First-principles data

Cd-doped InSb (F-43m, 9.0×10²⁰ cm⁻³, 6.25% of In sites substituted), periodically arranged neutral impurities, cell dimensions from r2SCAN+rVV10 for the undoped crystal, no spin-orbit interaction | HSE06 on r2SCAN geometries (remark: not checked against measurements) | Fermi level position below the valence band maximum: 0.303 eV | CBM position above E$_F$: 0.625 eV
γ-InSe (R3m) doped with Zn on 2% of the In sites (3.4×10²⁰ cm⁻³), 3D bulk layered phase, charge-neutral ordered dopants, site bonded to 3 Se and 1 In, lower half of its layer along z, undoped r2SCAN+rVV10 cell, 3m dopant site, no spin-orbit | LAK on r2SCAN+rVV10 geometries (remark: not checked against measurements; another form is close in energy, and other methods may prefer it) | depth of E$_F$ below the valence-band edge for rigid undoped-host bands with the same hole count: 0.237 eV | Fermi-level DOS of the undoped crystal in the rigid-band approximation (RBA) at the same hole density p: 2.4e+21 per eV per cm³
heavily beryllium-doped 3C-SiC (F-43m, doping concentration 3.0×10²¹ cm⁻³, 6.25% Si-site substitution), ordered neutral dopants, r2SCAN lattice parameters of the pristine host, site symmetry -43m, spin-orbit coupling neglected | LAK on r2SCAN geometries (remark: not checked against measurements; another form is close in energy, and other methods may prefer it) | depth of E$_F$ below the valence-band edge for rigid undoped-host bands with the same hole count: 0.439 eV | Fermi-level DOS of the undoped crystal in the rigid-band approximation (RBA) at the same hole density p: 2e+22 per eV per cm³
As-substituted γ-InSe (R3m, 6.25% As on the Se site, 1.1×10²¹ cm⁻³), no SOC, bulk layered, periodic neutral dopants at the undoped r2SCAN+rVV10 lattice constants, 3m site beside 3 In, lower half of the layer in z | r2SCAN on r2SCAN+rVV10 geometries (remark: not checked against measurements; another form is close in energy, and other methods may prefer it) | depth of E$_F$ below the valence-band edge for rigid undoped-host bands with the same hole count: 0.465 eV | Fermi-level DOS of the undoped crystal in the rigid-band approximation (RBA) at the same hole density p: 4.1e+21 per eV per cm³
Mg-substituted GaAlAs$_2$ (P-4m2, 3.12% of Al atoms replaced, dopant density 3.4×10²⁰ cm⁻³), ordered alloy, neutral dopants in a periodic supercell, undoped r2SCAN lattice parameters, without SOC | LAK on r2SCAN geometries (remark: not checked against measurements) | Fermi level position below the valence band maximum: 0.113 eV | CBM position above E$_F$: 1.891 eV
2H-MoS2 (P63/mmc) with Zr on 12.5% of the Mo sites (2.3×10²¹ cm⁻³), bulk layered crystal, periodic array of neutral dopants, at the undoped r2SCAN+rVV10 lattice, no spin-orbit coupling | r2SCAN on r2SCAN+rVV10 geometries (remark: not checked against measurements) | distance of E$_F$ below the VB edge (undoped host, equal number of holes, jellium countercharge): 0.872 eV
cubic BN (F-43m) with Be on 1.56% of the B sites (1.3×10²¹ cm⁻³), periodic array of neutral dopants, at the undoped r2SCAN lattice, no spin-orbit coupling | TASK on r2SCAN geometries (remark: not checked against measurements) | Fermi level position below the valence band maximum: 0.190 eV | CBM position above E$_F$: 5.602 eV
AlAs (F-43m) with Ge on 3.12% of the As sites (6.8×10²⁰ cm⁻³), periodic array of neutral dopants, at the undoped r2SCAN lattice, no spin-orbit coupling | HSE06 on r2SCAN geometries (remark: not checked against measurements) | Fermi level position below the valence band maximum: 0.102 eV | CBM position above E$_F$: 2.024 eV
Be-doped cubic BN (F-43m) with 3.12% of the B sites substituted (2.7×10²¹ cm⁻³), neutral dopants on a regular lattice, r2SCAN cell of the dopant-free crystal, SOC off | TASK on r2SCAN geometries (remark: not checked against measurements) | Fermi level position below the valence band maximum: 0.297 eV | CBM position above E$_F$: 5.725 eV
AlP (F-43m) at 6.25% Mg occupancy of the Al site (1.5×10²¹ Mg atoms per cm³), neutral dopants on a regular lattice, r2SCAN cell of the dopant-free crystal, SOC off | LAK on r2SCAN geometries (remark: not checked against measurements) | depth of E$_F$ below the valence-band edge for rigid undoped-host bands with the same hole count: 0.206 eV | Fermi-level DOS of the undoped crystal in the rigid-band approximation (RBA) at the same hole density p: 1.1e+22 per eV per cm³
BAs (F-43m) with Ge on 6.25% of the As sites (2.3×10²¹ cm⁻³), periodic array of neutral dopants, at the undoped r2SCAN lattice, no spin-orbit coupling | r2SCAN meta-GGA (remark: not checked against measurements; the Fermi level is uncertain) | Fermi level position below the valence band maximum: 0.554 eV | CBM position above E$_F$: 1.829 eV
Mn-doped InAs (F-43m, 5.6×10²⁰ cm⁻³, 3.12% of In sites substituted), periodically arranged neutral impurities, cell dimensions from r2SCAN+rVV10 for the undoped crystal, no spin-orbit interaction | TASK on r2SCAN geometries (remark: not checked against measurements) | depth of E$_F$ below the valence-band edge for rigid undoped-host bands with the same hole count: 0.188 eV | Fermi-level DOS of the undoped crystal in the rigid-band approximation (RBA) at the same hole density p: 4.5e+21 per eV per cm³